Calculated properties

crystal & system & functional & remark & result \\
\hline
reaction Ir(EtCp)(cod)* → Ir(cyclo[C(CHCH3)CHCHCHCH])(cod)* + H* on Ir(211) precovered with 7.7 NH per nm² & 1.82 nm² cell, cod: 1,5-cyclooctadiene & r2SCAN+rVV10//rev-vdW-DF2 & the same calculation in rev-vdW-DF2 missed its lab check on clean surfaces' barriers & energy of the transition state relative to the gas-phase reactant 0.05 eV \\
reaction Mo((CH3)3CN)2Cl2* → Mo(CH3C(CH2)(CH3)N)((CH3)3CN)Cl2* + H* on Mo(110) precovered with 2.3 (CH3)3CN per nm² & 1.75 nm² cell & rev-vdW-DF2 & this method missed its lab check on clean surfaces' barriers & energy of the transition state relative to the gas-phase reactant -2.76 eV; energy of the transition state less that on the clean surface, both relative to the gas 2.07 eV \\
the reaction Co(iPr-amd)2* → Co(CH3CH(CH2)NC(CH3)NCH(CH3)CH3)(iPr-amd)* + H* on Co/Si-terminated CoSi(100) precovered with 3.8 I per nm² & 1.56 nm² cell, iPr-amd: N,N'-diisopropylacetamidinate & rev-vdW-DF2 & this method missed its lab check on clean surfaces' barriers; the barrier may be too high, as the path starts above the reactants' lowest state; the search may have missed a lower arrangement of the layer; any barrier to entering the layer is left out & energy of the transition state relative to the gas-phase reactant -1.05 eV \\
reaction Pt(CH$_{3}$)$_{2}$(CO)$_{2}$* → Pt(CH$_{2}$)(CH$_{3}$)(CO)$_{2}$* + H* on Si-terminated PtSi(011) (axes b < a < c) precovered with 5.7 I per nm² & 1.58 nm² cell & RPBE//rev-vdW-DF2 & the surface itself rearranges & energy of the transition state relative to the gas-phase reactant 3.94 eV \\
reaction TiCpCl3* → TiCl3* + (Cp)* on Al-terminated γ-TiAl(110) precovered with 7.3 Cl per nm² & 1.37 nm² cell & rev-vdW-DF2 & this method missed its lab check on clean surfaces' barriers; the surface itself rearranges; the program warned about an electronic state; counts from the reactant's rearranged layer; the search may have missed a lower arrangement of the layer; may include a further rebuilding of the surface; the layer is metastable; a lower path may have been missed; only an estimate, as no saddle converged & energy of the transition state relative to the gas-phase reactant 1.42 eV \\
reaction SiCl$_{4}$* → SiCl$_{3}$* + Cl* on Si-terminated IrSi(011) (axes b < a < c) precovered with 19.1 Ir per nm² & 1.57 nm² cell & rev-vdW-DF2 & this method missed its lab check on clean surfaces' barriers & energy of the transition state relative to the gas-phase reactant -0.41 eV \\
reaction Si3H8* → SiH3SiHSiH3* + H* on Si-terminated tetragonal MoSi2(112) precovered with 3.6 (Cp) per nm² & 1.65 nm² cell & RPBE//rev-vdW-DF2 & the barrier may be too high, as the path starts above the reactants' lowest state; the layer rearranges into a higher form than its reference, and a lower one may exist; the search may have missed a lower arrangement of the layer & energy of the transition state relative to the gas-phase reactant 2.63 eV \\
reaction Cu(Me-amd)* → Cu(CH3NC(CH3)NCH2)* + H* on Al-terminated θ-CuAl2(001) precovered with 21.9 Cu per nm² & 1.46 nm² cell, Me-amd: N,N'-dimethylacetamidinate & rev-vdW-DF2 & this method missed its lab check on clean surfaces' barriers; the layer has a lower arrangement that the search missed; the surface itself rearranges; counts from the reactant's rearranged layer; the top may be too high, as its layer is in a higher form than the reactant's; the layer is metastable & energy of the transition state relative to the gas-phase reactant -3.11 eV \\